First-principles data

Formula & Symmetry & Theory & Remark & Mixing enthalpy with respect to P-3m1 Pb3STe2 and P-3m1 Pb3SSe2 [meV atom⁻¹] \\
\hline
Pb6S2TeSe3 & Cm, monoclinic & vdW-DF-cx & doubtful: it includes the strain energy of another functional's geometry & 5.748 \\